Within HISS, VMnKF6(11-20) (P312, no. 149) (10.9 Å thick) is found to have a largest local magnetic moment (spin contribution) of 4.451 Bohr magnetons. Within DFT-PBEsol, a neutral P vacancy in B6PAs3Sb2 (P3m1) (48-atom cell) (remark: doubtful: the cell, or its vacuum, may be too small for this result) is found to have a largest local magnetic moment (spin contribution) of 0.362 Bohr magnetons.